When the gas-phase formation of Nb(HCOO)Br4 and HBr from NbBr5 and HCOOH by protonolysis is calculated with transition-state theory with Eckart tunneling on ωB97M-V//ωB97X-D3(BJ) (remark: this method missed its lab check on rates), the common logarithm of the high-pressure limiting rate coefficient in cm³ molecule⁻¹ s⁻¹ at 100 °C is -14.1, the common logarithm of the high-pressure limiting rate coefficient in cm³ molecule⁻¹ s⁻¹ at 200 °C is -14.1, the common logarithm of the high-pressure limiting rate coefficient in cm³ molecule⁻¹ s⁻¹ at 300 °C is -14.1 and the common logarithm of the high-pressure limiting rate coefficient in cm³ molecule⁻¹ s⁻¹ at 400 °C is -14.0. We ran B2GP-PLYP-D3(BJ)//ωB97X-D3(BJ) on the gas-phase dissociative ionization e⁻ + HfCp2Cl2 → HfCpCl2⁺ + Cp + 2 e⁻ (remark: not checked against measurements) and found that its thermochemical threshold at 0 K is 10.89 eV. We ran r²SCAN ΔSCF on HSE06 geometries on an O atom (bonded to 4 Hf at 2.07 to 2.28 Å; 4.4 Å into the amorphous HfO2 from the interface) in a stack of HfO2-on-germanium system with (001) substrate orientation (remark: atoms' shifts narrowly missed their lab check; one small model of the interface) and found that its O 1s core-level shift with respect to the mean binding energy in the a-HfO2 interior is 0.24 eV. We ran PBEsol on HSE06 geometries on an N dangling bond (backed by two Si) (charge -1; 0.3 Å into the amorphous Si3N4 from the interface; nearest its centre are N at 0.0 Å, Si at 1.6 Å and Si at 1.6 Å) in a stack of Si3N4-on-silicon system with (001) substrate orientation (remark: atoms' shifts narrowly missed their lab check; one small model of the interface) and found that its defect-induced initial-state N 1s binding-energy shift for one atom 3.4 Å from the defect center (lower-valued of 2 site types at that distance) is -0.52 eV, its initial-state N 1s core-level shift (CLS) in binding energy due to the defect for a single atom at 3.4 Å from its centre (higher in value of 2 inequivalent sites there) is -0.33 eV, its average initial-state Si 2p BE shift due to the defect for 2 atoms 3.4 Å from its center is -0.40 eV and its defect-induced N 1s core-level binding-energy shift without final-state effects, for an individual atom 3.7 Å from the defect centre is -0.37 eV.